Computed values

Mg7S2Se2Te3 (space group R3m, rhombohedral), -1.5% biaxial strain parallel to (11-20); r²SCAN; atomic volume: 27.7 Å³/atom
InAl2Ga2Sb3As2 (space group Cm, monoclinic); SevenNet-l3i5 (machine-learned potential); incompressibility: 48 GPa